Ag2MgGeTe4 in I-42m, neutral Ge_Mg, periodic cell with 32 atoms | r²SCAN | mean outward shift of the defect site's first shell of neighbours: -0.005 Å | largest shift of a host atom: 0.018 Å
In3Ga4As7 in P1, neutral Ga vacancy (site 4 of 4), 28-atom cell | r²SCAN | mean outward shift of the defect site's first shell of neighbours: -0.199 Å | largest shift of a host atom: 0.446 Å
GaIn2Se3 in C2/m, neutral Ga_In (next to 1 In and 3 Se), periodic cell with 36 atoms | r2SCAN+D3(BJ) | mean outward shift of the defect site's first shell of neighbours: -0.145 Å | largest shift of a host atom: 0.203 Å
Mg14InSn in P4/mmm, neutral Mg vacancy (site 1 of 5), 32-atom cell | r²SCAN | mean outward shift of the defect site's first shell of neighbours: -0.013 Å | largest shift of a host atom: 0.039 Å
WLuO4Cl in P-1, neutral Va_W, periodic cell with 28 atoms | GGA-PBEsol (remark: doubtful) | mean outward shift of the defect site's first shell of neighbours: -0.152 Å | largest shift of a host atom: 2.422 Å
In3TiMg2S8 in R-3m, neutral Ti_Mg, periodic cell with 28 atoms | r²SCAN | mean outward shift of the defect site's first shell of neighbours: -0.034 Å | largest shift of a host atom: 0.061 Å
NbLaO4 in P2/c, neutral Va_La, periodic cell with 24 atoms | GGA-PBEsol | mean outward shift of the defect site's first shell of neighbours: 0.151 Å | largest shift of a host atom: 0.298 Å
AlTlLi2Se4 in I-4, neutral Va_Li (site 2 of 2), periodic cell with 32 atoms | r²SCAN | mean outward shift of the defect site's first shell of neighbours: -0.055 Å | largest shift of a host atom: 0.078 Å
In2Ga2SSe3 in P3m1, neutral Ga vacancy (site 1 of 2), 32-atom cell | r2SCAN+D3(BJ) | mean outward shift of the defect site's first shell of neighbours: -0.035 Å | largest shift of a host atom: 0.576 Å
Pd2MoGe3 in Pmc2_1, neutral Pd_Ge (next to 2 Ge, 1 Mo and 5 Pd), periodic cell with 24 atoms | r²SCAN | mean outward shift of the defect site's first shell of neighbours: 0.053 Å | largest shift of a host atom: 0.200 Å
Mo3NbSe6Te2 in P3m1, neutral Va_Mo (site 2 of 3), periodic cell with 36 atoms | r2SCAN+rVV10 | mean outward shift of the defect site's first shell of neighbours: -0.004 Å | largest shift of a host atom: 0.224 Å
KB3H8 in Cmcm, neutral Va_K, periodic cell with 72 atoms | r²SCAN | mean outward shift of the defect site's first shell of neighbours: -0.010 Å | largest shift of a host atom: 0.126 Å
Zn6TiMg in P4/mmm, neutral Zn_Mg, periodic cell with 32 atoms | r²SCAN | mean outward shift of the defect site's first shell of neighbours: -0.042 Å | largest shift of a host atom: 0.050 Å
La8SbP3Te4 in R-3m, neutral Va_La (next to 2 P, 1 Sb and 3 Te), periodic cell with 32 atoms | r²SCAN | mean outward shift of the defect site's first shell of neighbours: 0.020 Å | largest shift of a host atom: 0.183 Å
Al3ZnAg4La2 in C222, neutral Va_Al (5-fold site), periodic cell with 30 atoms | GGA-PBEsol | mean outward shift of the defect site's first shell of neighbours: -0.322 Å | largest shift of a host atom: 0.827 Å
SnPtTe in Pca2_1, neutral Va_Sn, periodic cell with 24 atoms | r²SCAN | mean outward shift of the defect site's first shell of neighbours: -0.006 Å | largest shift of a host atom: 0.340 Å
Au6LaSi2 in P4/mmm, neutral Va_Si, periodic cell with 36 atoms | r²SCAN | mean outward shift of the defect site's first shell of neighbours: -0.077 Å | largest shift of a host atom: 0.122 Å
Sc2LaO4 in Fd-3m, neutral Va_Sc, periodic cell with 56 atoms | r²SCAN | mean outward shift of the defect site's first shell of neighbours: 0.492 Å | largest shift of a host atom: 0.523 Å
Ni3RhLa2Si4 in P-4m2, neutral Va_Si (site 1 of 3), periodic cell with 30 atoms | r²SCAN | mean outward shift of the defect site's first shell of neighbours: 0.047 Å | largest shift of a host atom: 0.115 Å
GaAuTe2 in P1, neutral Va_Au (site 1 of 2), periodic cell with 32 atoms | rVV10 | mean outward shift of the defect site's first shell of neighbours: -0.285 Å | largest shift of a host atom: 0.748 Å
Ga4CuNi3Ca2 in P-4m2, neutral Ni_Ga (site 3 of 3), periodic cell with 30 atoms | r²SCAN | mean outward shift of the defect site's first shell of neighbours: -0.155 Å | largest shift of a host atom: 0.271 Å
P in Amm2, neutral P vacancy (site 4 of 4), 24-atom cell | r2SCAN+D3(BJ) | mean outward shift of the defect site's first shell of neighbours: -0.153 Å | largest shift of a host atom: 0.801 Å
In3Ga2Al2As7 in I-4m2, neutral Al-on-Ga antisite, 28-atom cell | GGA-PBEsol | mean outward shift of the defect site's first shell of neighbours: -0.001 Å | largest shift of a host atom: 0.003 Å
Sn3ZrS7Te in P3m1, neutral Te_Sn (site 3 of 3), periodic cell with 36 atoms | r2SCAN+D3(BJ) | mean outward shift of the defect site's first shell of neighbours: 0.087 Å | largest shift of a host atom: 0.089 Å